PBE+D3 run on tetragonal ZnMn2O4 in I4_1/amd (remark: in its own antiferromagnetic order) finished: magnetization M = 0.00 Bohr magnetons per atom
r2SCAN run on orthopyroxene-type MnGeO3 (remark: in its own antiferromagnetic order) finished: magnetization M = 0.00 Bohr magnetons per atom
HSEsol run on rutile-type FeF2 (remark: in its own antiferromagnetic order) finished: magnetization M = 0.00 Bohr magnetons per atom [experiment: FeF2 (amorphous): saturation moment per atom 1.3 μB (film, approximate; saturated at high field, below 21 K, magnetization)]
r2SCAN+rVV10 run on green phase BaSm2CuO5 (remark: in its own antiferromagnetic order; 4f moments left out) finished: magnetization M = 0.00 Bohr magnetons per atom
BLYP run on Gd(NO3)(OH)2 in P21 (remark: in its own antiferromagnetic order) finished: magnetization M = 0.00 Bohr magnetons per atom
rVV10 run on orthorhombic TiOCl in Pmmn finished: magnetization M = 0.00 Bohr magnetons per atom
vdW-DF-cx run on K2EuSiSe5 in P21/c (remark: in its own antiferromagnetic order) finished: magnetization M = 0.00 Bohr magnetons per atom
AM05 run on B20 MnSi finished: magnetization M = 0.43 Bohr magnetons per atom [experiment: saturation moment per atom 0.2 μB (magnetization measurement)]